At the r2SCAN+rVV10 level, the reaction CH4(g) → CH3* + H* (dissociative adsorption; CH3 goes to the In rest atom and H to the In adatom) at an adatom and the nearest rest atom (bare In and bare In) on clean InN(0001) 2x2, In adatom model (1.30 nm² slab cell) shows a zero-point energy correction to the transition-state energy relative to the separated reactants of -0.15 eV.
According to r2SCAN+rVV10, the reaction Sr-O + H2 → Sr-H + H-O of one molecule with one Sr-O bond in amorphous SrTiO3 (at one 2.36 Å bond picked as typical, with the attacked Sr bonded to 8 O, and the leaving O to 1 Ti and 3 Sr at angles of 102°, 110° and 118° to the bond) (remark: a learned potential made the glass; other bonds change too; reducing the cations instead may be far more favourable; the attacked bond doesn't fully break) has a ZPE correction to the barrier measured from the separated reactants (free gas and empty glass) of 0.16 eV and a ZPE correction to ΔE_rxn (relative to the separated gas molecule and glass) of 0.13 eV.
According to r2SCAN+rVV10, the reaction Si-O + H2S → Si-SH + H-O of one molecule with one Si-O bond in amorphous organosilicate dielectric (SiCOH) averaging 0.33 methyl groups per silicon atom (simulated as Si30C10O55H30) (for one representative 1.62 Å Si–O bond, attacked Si coordinated by 4 O, leaving O by 2 Si, Si–O–Si angle 137°) (remark: the glass is a bond-switching model; rough, as the saddle's unstable mode wasn't resolved; the attacked bond doesn't fully break) has a ZPE correction to the barrier measured from the separated reactants (free gas and empty glass) of 0.06 eV.